{"formula": "Al₃GaS₄Te₂", "sg": "#8", "xc": "SOGGA", "formation energy [eV/atom]": -0.63}
{"formula": "GaAlO₃", "sg": "#161", "xc": "DFT (PBEsol)", "formation energy [eV/atom]": -2.55}
{"formula": "Y4SbS3", "sg": "I4/mmm", "xc": "BEEF-vdW", "formation energy [eV/atom]": -1.74}
{"formula": "SnSi₃", "sg": "#156", "case": "uniaxial ε_[0001] = -3%, ε⊥ = 0", "xc": "hybrid DFT (HSE06)", "theoretical bandgap energy [eV]": 0.45}